{"compound": "C on O's site near the interface of amorphous Al2O3 on bixbyite In2O3(001)", "system": "6.2 Å into the bixbyite In2O3 from interface 1", "method": "TASK", "remark": "one site in one model; a metastable level in HSE06; the defect moves or rebonds away from this site; a nearby site is lower; a lower state of another sort isn't counted; includes a wider rearrangement of the stack; an unsure charge correction; the same calculation in HSE06 missed its lab check", "ε(+5/+4) relative to the valence band maximum of bixbyite In2O3 [eV]": 0.87}